Simulation summary

r2SCAN meta-GGA run on pentaniobium trisilicide (No. 140), (321)-oriented surface finished: E_vac − EF = 4.11 eV
r2SCAN+rVV10 run on Hf4N (No. 64), (010)-oriented surface finished: E_vac − EF = 3.55 eV
r2SCAN meta-GGA run on Ta6TiW5 (No. 71), (100)-oriented surface finished: E_vac − EF = 4.80 eV
r2SCAN meta-GGA run on Ba4GaO (P21/m), (11-1) surface finished: E_vac − EF = 2.22 eV
r2SCAN meta-GGA run on MAX-phase InNZr2, (10-11)-oriented surface finished: E_vac − EF = 3.81 eV
r2SCAN meta-GGA run on Sr2LaCu4O8 (Cmmm), (021) surface finished: E_vac − EF = 4.05 eV
r2SCAN meta-GGA run on Nb3W (No. 225), (210)-oriented surface finished: E_vac − EF = 3.98 eV
r2SCAN+rVV10 run on Al2CaGe2 (No. 164), (10-11)-oriented surface finished: E_vac − EF = 3.61 eV
r2SCAN meta-GGA run on Ni3Sn (Pmmn), (100) surface, no spin finished: E_vac − EF = 4.79 eV
r2SCAN meta-GGA run on L12 TiZn3 (Pm-3m), (221) surface finished: E_vac − EF = 4.10 eV
r2SCAN meta-GGA run on orthorhombic triiron boride (No. 62), (120)-oriented surface finished: E_vac − EF = 4.14 eV
r2SCAN meta-GGA run on Al2Mg5Sr (No. 71), (130)-oriented surface finished: E_vac − EF = 3.64 eV
r2SCAN meta-GGA run on Zr2FeNi6 (C2/m), (100) surface finished: E_vac − EF = 3.92 eV
r2SCAN meta-GGA run on VIr3 (Pm-3m), (110) surface finished: E_vac − EF = 4.61 eV
r2SCAN meta-GGA run on C2Hf2Ti (No. 12), (101)-oriented surface finished: E_vac − EF = 3.42 eV
r2SCAN meta-GGA run on SrAg2Si2 (I4/mmm), (110) surface finished: E_vac − EF = 3.66 eV